{"formula": "CaMnNiP2", "sg": "I-4m2, #119", "xc": "PBEsol", "unit-cell edge length a [Å]": 3.769, "cell parameter along the c axis [Å]": 9.919}
{"formula": "2H-CuAlO2", "sg": "P63/mmc, #194", "case": "substitutional ruthenium impurity at the aluminum site (Ru_Al), 5.56% Ru doping", "xc": "r²SCAN", "unit-cell edge length a [Å]": 2.861, "cell parameter along the c axis [Å]": 11.30, "average nearest-neighbor distance at the 6-coordinate dopant site [Å]": 2.041, "change in cell volume per atom [%]": 1.139}
{"formula": "Pd13B2", "sg": "P-1", "xc": "r²SCAN", "unit-cell edge length a [Å]": 4.899, "unit-cell parameter b [Å]": 6.302, "cell parameter along the c axis [Å]": 7.593}
{"formula": "BaSr5Mg4", "sg": "P4/mmm", "xc": "r²SCAN", "unit-cell edge length a [Å]": 4.213, "cell parameter along the c axis [Å]": 23.53}
{"formula": "CsHfTe2", "sg": "R3m", "xc": "r²SCAN", "unit-cell edge length a [Å]": 4.183, "cell parameter along the c axis [Å]": 27.18, "mass density [g/cm3]": 6.852, "mean nearest-neighbor separation [Å]": 3.126, "average distance between Cs and its 6 nearest neighbours [Å]": 3.747}
{"formula": "Y4ScAs5", "sg": "I4/m, #87", "xc": "r²SCAN", "unit-cell edge length a [Å]": 9.102, "cell parameter along the c axis [Å]": 5.770, "mass density [g/cm3]": 5.386, "mean nearest-neighbor separation [Å]": 2.838, "minimum interatomic distance [Å]": 2.806}
{"formula": "TaNbCN", "sg": "P3m1, #156", "xc": "r²SCAN", "unit-cell edge length a [Å]": 3.025, "cell parameter along the c axis [Å]": 16.46}
{"formula": "ZrMo3S5Te3", "sg": "P3m1, #156", "case": "substitutional arsenic impurity at the sulfur site (As_S) (site 4 of 5), on 1 of 20 sublattice sites", "xc": "r2SCAN+D3(BJ)", "unit-cell edge length a [Å]": 3.352, "cell parameter along the c axis [Å]": 26.21, "average nearest-neighbor distance at the 3-coordinate dopant site [Å]": 2.586, "change in cell volume per atom [%]": 0.394}